Calculated properties

DFT-HSE06 run on Sn on Ga's site near the interface of amorphous SiO2 on amorphous InGaZnO4 (model 2), 6.3 Å into the amorphous InGaZnO4 from interface 1 (remark: one site in one model; shallow levels aren't counted) finished: stable charge state across the a-InGaZnO4 band gap = 1 e